Calculated properties

the first transition state in the aqueous cleavage of the Zr-O bond of Zr(OH)3-OZr(OH)3 (a cluster model of ZrO2) by H3PO4 (2 further explicit waters, etchant at 1 mol/L, a path on which the metal first binds the new group; at this point: Zr-O forms) was studied in ωB97M-V/SMD//B3LYP-D4, where its Wiberg bond order (WBO) of the zirconium–oxygen bond to the leaving group equals 0.94, its IAO net charge q(Zr) of the central atom equals 1.82 e, its IAO partial charge of the leaving oxygen atom equals -0.82 e and its Wiberg bond index (WBI) for the incipient Zr–O bond equals 0.04.

the second intermediate in the aqueous cleavage of the Zr-O bond of Zr(OH)F2-OZr(OH)3 (a cluster model of ZrO2) by H2O2 (keeping its O-O bond) (3 further explicit waters, etchant at 1 mol/L, a path on which the metal first binds the new group; at this point: with the bond whole and a new group other than water on the metal) was studied in ωB97M-V/SMD//B3LYP-D4, where its Wiberg bond order (WBO) of the zirconium–oxygen bond to the leaving group equals 0.79, its IAO net charge q(Zr) of the central atom equals 1.74 e and its IAO partial charge of the leaving oxygen atom equals -0.84 e.